Calculated properties

DFT-r2SCAN run on GdPtSbO6 (#149), 155Gd Mössbauer spectrum finished: δ(Gd) relative to the SmPd3 source = 0.54 mm/s, Gd Mössbauer quadrupole coupling constant e²qQ = -3.93 mm/s, principal EFG component V_zz at the Gd site = -8.92 ×10²¹ V/m², Gd quadrupolar asymmetry parameter η_Q = 0.00
r2SCAN+rVV10 run on Cs2GdYTe4 (#164), 155Gd Mössbauer spectrum finished: δ(Gd) relative to the SmPd3 source = 0.54 mm/s, Gd Mössbauer quadrupole coupling constant e²qQ = 0.34 mm/s, principal EFG component V_zz at the Gd site = 0.77 ×10²¹ V/m², Gd quadrupolar asymmetry parameter η_Q = 0.05
DFT-r2SCAN run on cubic Laves phase GdAl2, 155Gd Mössbauer spectrum finished: δ(Gd) relative to the SmPd3 source = 0.40 mm/s, Gd Mössbauer quadrupole coupling constant e²qQ = 0.00 mm/s
DFT-r2SCAN run on GdPa2O6 (#71), 155Gd Mössbauer spectrum finished: δ(Gd) relative to the SmPd3 source = 0.60 mm/s, Gd Mössbauer quadrupole coupling constant e²qQ = 0.52 mm/s, principal EFG component V_zz at the Gd site = 1.18 ×10²¹ V/m², Gd quadrupolar asymmetry parameter η_Q = 0.41
r2SCAN+rVV10 run on GdSeCl (#59), 155Gd Mössbauer spectrum finished: δ(Gd) relative to the SmPd3 source = 0.54 mm/s, Gd Mössbauer quadrupole coupling constant e²qQ = -2.31 mm/s, principal EFG component V_zz at the Gd site = -5.24 ×10²¹ V/m², Gd quadrupolar asymmetry parameter η_Q = 0.07
r2SCAN+rVV10 run on GdYH2Br4 (#187), 155Gd Mössbauer spectrum finished: δ(Gd) relative to the SmPd3 source = 0.60 mm/s, Gd Mössbauer quadrupole coupling constant e²qQ = 4.15 mm/s, principal EFG component V_zz at the Gd site = 9.44 ×10²¹ V/m², Gd quadrupolar asymmetry parameter η_Q = 0.00
r2SCAN+rVV10 run on CsGdMgTe3 (#63), 155Gd Mössbauer spectrum finished: δ(Gd) relative to the SmPd3 source = 0.54 mm/s, Gd Mössbauer quadrupole coupling constant e²qQ = 2.74 mm/s, principal EFG component V_zz at the Gd site = 6.22 ×10²¹ V/m², Gd quadrupolar asymmetry parameter η_Q = 0.18
DFT-r2SCAN run on LaGdO3 (Pnma), 155Gd Mössbauer spectrum finished: δ(Gd) relative to the SmPd3 source = 0.45 mm/s, Gd Mössbauer quadrupole coupling constant e²qQ = 4.00 mm/s, principal EFG component V_zz at the Gd site = 9.09 ×10²¹ V/m², Gd quadrupolar asymmetry parameter η_Q = 0.63
r2SCAN+rVV10 run on Sr3GdSb3 (#9), 155Gd Mössbauer spectrum finished: δ(Gd) relative to the SmPd3 source = 0.51 mm/s, Gd Mössbauer quadrupole coupling constant e²qQ = -1.59 mm/s, principal EFG component V_zz at the Gd site = -3.62 ×10²¹ V/m², Gd quadrupolar asymmetry parameter η_Q = 0.42
r2SCAN+rVV10 run on RbGdHgSe3 (Cmcm), 155Gd Mössbauer spectrum finished: δ(Gd) relative to the SmPd3 source = 0.55 mm/s, Gd Mössbauer quadrupole coupling constant e²qQ = 3.54 mm/s, principal EFG component V_zz at the Gd site = 8.05 ×10²¹ V/m², Gd quadrupolar asymmetry parameter η_Q = 0.15
DFT-r2SCAN run on GdB4 (#127), 155Gd Mössbauer spectrum finished: δ(Gd) relative to the SmPd3 source = 0.65 mm/s, Gd Mössbauer quadrupole coupling constant e²qQ = -2.15 mm/s, principal EFG component V_zz at the Gd site = -4.89 ×10²¹ V/m², Gd quadrupolar asymmetry parameter η_Q = 0.94
r2SCAN+rVV10 run on Tl3GdS3 (#11), 155Gd Mössbauer spectrum finished: δ(Gd) relative to the SmPd3 source = 0.48 mm/s, Gd Mössbauer quadrupole coupling constant e²qQ = 1.33 mm/s, principal EFG component V_zz at the Gd site = 3.02 ×10²¹ V/m², Gd quadrupolar asymmetry parameter η_Q = 0.28
DFT-r2SCAN run on GdAl3C3 (P63/mmc), 155Gd Mössbauer spectrum finished: δ(Gd) relative to the SmPd3 source = 0.36 mm/s, Gd Mössbauer quadrupole coupling constant e²qQ = -2.98 mm/s, principal EFG component V_zz at the Gd site = -6.78 ×10²¹ V/m², Gd quadrupolar asymmetry parameter η_Q = 0.00
r2SCAN+rVV10 run on GdInI6 (#5), 155Gd Mössbauer spectrum finished: δ(Gd) relative to the SmPd3 source = 0.51 mm/s, Gd Mössbauer quadrupole coupling constant e²qQ = 0.38 mm/s, principal EFG component V_zz at the Gd site = 0.87 ×10²¹ V/m², Gd quadrupolar asymmetry parameter η_Q = 0.48
r2SCAN+rVV10 run on GdPuBr6 (#5), 155Gd Mössbauer spectrum finished: δ(Gd) relative to the SmPd3 source = 0.53 mm/s, Gd Mössbauer quadrupole coupling constant e²qQ = 1.08 mm/s, principal EFG component V_zz at the Gd site = 2.46 ×10²¹ V/m², Gd quadrupolar asymmetry parameter η_Q = 0.13
r2SCAN+rVV10 run on GdCrCl6 (#5), 155Gd Mössbauer spectrum finished: δ(Gd) relative to the SmPd3 source = 0.51 mm/s, Gd Mössbauer quadrupole coupling constant e²qQ = 3.80 mm/s, principal EFG component V_zz at the Gd site = 8.64 ×10²¹ V/m², Gd quadrupolar asymmetry parameter η_Q = 0.33
r2SCAN+rVV10 run on KGdSe4 (P4/nbm), 155Gd Mössbauer spectrum finished: δ(Gd) relative to the SmPd3 source = 0.58 mm/s, Gd Mössbauer quadrupole coupling constant e²qQ = 1.25 mm/s, principal EFG component V_zz at the Gd site = 2.85 ×10²¹ V/m², Gd quadrupolar asymmetry parameter η_Q = 0.00
DFT-r2SCAN run on GdNi2B2C (#139), 155Gd Mössbauer spectrum finished: δ(Gd) relative to the SmPd3 source = 0.56 mm/s, Gd Mössbauer quadrupole coupling constant e²qQ = 6.30 mm/s, principal EFG component V_zz at the Gd site = 14.3 ×10²¹ V/m², Gd quadrupolar asymmetry parameter η_Q = 0.00
r2SCAN+rVV10 run on KGdTeSe (#160), 155Gd Mössbauer spectrum finished: δ(Gd) relative to the SmPd3 source = 0.53 mm/s, Gd Mössbauer quadrupole coupling constant e²qQ = 0.95 mm/s, principal EFG component V_zz at the Gd site = 2.15 ×10²¹ V/m², Gd quadrupolar asymmetry parameter η_Q = 0.02
DFT-r2SCAN run on GdCrF6 (R-3), 155Gd Mössbauer spectrum finished: δ(Gd) relative to the SmPd3 source = 0.60 mm/s, Gd Mössbauer quadrupole coupling constant e²qQ = -0.95 mm/s, principal EFG component V_zz at the Gd site = -2.17 ×10²¹ V/m², Gd quadrupolar asymmetry parameter η_Q = 0.00
DFT-r2SCAN run on GdCo9Si4 (#140), 155Gd Mössbauer spectrum finished: δ(Gd) relative to the SmPd3 source = 0.56 mm/s, Gd Mössbauer quadrupole coupling constant e²qQ = 2.37 mm/s, principal EFG component V_zz at the Gd site = 5.38 ×10²¹ V/m², Gd quadrupolar asymmetry parameter η_Q = 0.00
DFT-r2SCAN run on Gd2PtAl6Si4 (R-3m), 155Gd Mössbauer spectrum finished: δ(Gd) relative to the SmPd3 source = 0.55 mm/s, Gd Mössbauer quadrupole coupling constant e²qQ = 0.42 mm/s, principal EFG component V_zz at the Gd site = 0.95 ×10²¹ V/m², Gd quadrupolar asymmetry parameter η_Q = 0.00
DFT-r2SCAN run on RaGdB12 (P4/mmm), 155Gd Mössbauer spectrum finished: δ(Gd) relative to the SmPd3 source = 0.87 mm/s, Gd Mössbauer quadrupole coupling constant e²qQ = -0.28 mm/s, principal EFG component V_zz at the Gd site = -0.64 ×10²¹ V/m², Gd quadrupolar asymmetry parameter η_Q = 0.88
DFT-r2SCAN run on Gd3AgSiS7 (#173), 155Gd Mössbauer spectrum finished: δ(Gd) relative to the SmPd3 source = 0.62 mm/s, Gd Mössbauer quadrupole coupling constant e²qQ = -4.25 mm/s, principal EFG component V_zz at the Gd site = -9.66 ×10²¹ V/m², Gd quadrupolar asymmetry parameter η_Q = 0.61
r2SCAN+rVV10 run on GdScH2Br4 (#187), 155Gd Mössbauer spectrum finished: δ(Gd) relative to the SmPd3 source = 0.56 mm/s, Gd Mössbauer quadrupole coupling constant e²qQ = 4.00 mm/s, principal EFG component V_zz at the Gd site = 9.08 ×10²¹ V/m², Gd quadrupolar asymmetry parameter η_Q = 0.00
DFT-r2SCAN run on Ca2GdO3 (P-3m1), 155Gd Mössbauer spectrum finished: δ(Gd) relative to the SmPd3 source = 0.67 mm/s, Gd Mössbauer quadrupole coupling constant e²qQ = -1.56 mm/s, principal EFG component V_zz at the Gd site = -3.55 ×10²¹ V/m², Gd quadrupolar asymmetry parameter η_Q = 0.18
DFT-r2SCAN run on GdMoO5 (#14), 155Gd Mössbauer spectrum finished: δ(Gd) relative to the SmPd3 source = 0.60 mm/s, Gd Mössbauer quadrupole coupling constant e²qQ = -6.39 mm/s, principal EFG component V_zz at the Gd site = -14.5 ×10²¹ V/m², Gd quadrupolar asymmetry parameter η_Q = 0.93
DFT-r2SCAN run on Gd2V2O7 (#227), 155Gd Mössbauer spectrum finished: δ(Gd) relative to the SmPd3 source = 0.55 mm/s, Gd Mössbauer quadrupole coupling constant e²qQ = -12.13 mm/s, principal EFG component V_zz at the Gd site = -27.5 ×10²¹ V/m², Gd quadrupolar asymmetry parameter η_Q = 0.02
DFT-r2SCAN run on Gd(SO4)Cl (P21/c), 155Gd Mössbauer spectrum finished: δ(Gd) relative to the SmPd3 source = 0.64 mm/s, Gd Mössbauer quadrupole coupling constant e²qQ = -4.75 mm/s, principal EFG component V_zz at the Gd site = -10.8 ×10²¹ V/m², Gd quadrupolar asymmetry parameter η_Q = 0.36
DFT-r2SCAN run on GdCu4Tl (#216), 155Gd Mössbauer spectrum finished: δ(Gd) relative to the SmPd3 source = 0.33 mm/s, Gd Mössbauer quadrupole coupling constant e²qQ = -0.01 mm/s, principal EFG component V_zz at the Gd site = -0.027 ×10²¹ V/m², Gd quadrupolar asymmetry parameter η_Q = 0.00
r2SCAN+rVV10 run on BaGdCuSe3 (#63), 155Gd Mössbauer spectrum finished: δ(Gd) relative to the SmPd3 source = 0.55 mm/s, Gd Mössbauer quadrupole coupling constant e²qQ = 1.08 mm/s, principal EFG component V_zz at the Gd site = 2.46 ×10²¹ V/m², Gd quadrupolar asymmetry parameter η_Q = 0.48
DFT-r2SCAN run on Gd3OsAl3Ge2 (#189), 155Gd Mössbauer spectrum finished: δ(Gd) relative to the SmPd3 source = 0.38 mm/s, Gd Mössbauer quadrupole coupling constant e²qQ = 2.15 mm/s, principal EFG component V_zz at the Gd site = 4.88 ×10²¹ V/m², Gd quadrupolar asymmetry parameter η_Q = 0.22